{"formula": "Ga4AlSb5", "sg": "I-4m2", "xc": "PBEsol", "remark": "doubtful: the gap is so narrow that the bands may be inverted", "average electron effective mass [m₀]": 0.02}
{"formula": "orthorhombic TiCo", "sg": "Pnma, no. 62", "case": "neutral Co-site vacancy, 32-atom cell, Co-rich", "xc": "BEEF-vdW", "remark": "doubtful: it includes the strain energy of another functional's geometry", "formation energy [eV]": 1.58}
{"formula": "monoclinic Mg3HfIn4", "sg": "C2/m, no. 12", "case": "Sn-on-In substitution, 1 in 16", "xc": "vdW-DF-cx", "remark": "doubtful: it includes the strain energy of another functional's geometry", "ΔE_sub [eV]": -0.09}
{"formula": "CaZn2Si2", "sg": "I4/mmm", "xc": "r²SCAN+D3(BJ)-ATM", "atomic volume [Å³/atom]": 17.6}
{"formula": "FeB-type HfSi(001) surface", "case": "5.2 Å film", "xc": "rev-vdW-DF2", "density of states N(E) averaged over approximately E_F ± 0.2 eV [states/eV per atom]": 0.920}
{"formula": "monoclinic Sn4GeS4Se6", "sg": "Cm, no. 8", "case": "2D form, 2 layers", "xc": "HSE06+D3(BJ)", "calculated lowest direct bandgap [eV]": 1.266, "m_h* (harmonic average over directions) [m₀]": 0.357}
{"formula": "tetragonal Ti2Ru3Al", "sg": "P4/mmm, no. 123", "xc": "MACE-MPA-0 (machine-learned potential)", "atomic volume [Å³/atom]": 14.2}
{"formula": "γ-TeO2", "sg": "P212121", "case": "(100) surface, 6.4 Å film", "xc": "r²SCAN+D4", "E_vac − E_CBM [eV]": 3.70}
{"formula": "tetragonal HfPd5Zn", "sg": "P4/mmm, no. 123", "case": "neutral Pd-site vacancy (12-fold site), 28-atom cell, from the pure elements", "xc": "PET-MAD-S 1.6 (machine-learned potential)", "formation energy [eV]": 1.83}
{"formula": "monoclinic Mn2SnS6", "sg": "C2/m, no. 12", "case": "2D form, 1 layer", "xc": "r²SCAN+rVV10", "nearest-neighbor distance averaged over all atoms [Å]": 2.369, "vertical distance between the top and bottom atoms [Å]": 2.853, "unit-cell edge length a [Å]": 3.471, "b-axis lattice constant [Å]": 17.98}
{"formula": "cubic NbGe(001) surface", "sg": "P2_13, no. 198", "case": "12.7 Å film", "xc": "LDA", "density of states N(E) averaged over approximately E_F ± 0.2 eV [states/eV per atom]": 0.541}
{"formula": "monoclinic Au5Sn2Sb2(010) surface", "sg": "C2/m, no. 12", "case": "8.9 Å film", "xc": "HSE06", "remark": "doubtful: it includes the strain energy of another functional's geometry", "γ_surf [J/m²]": 0.41}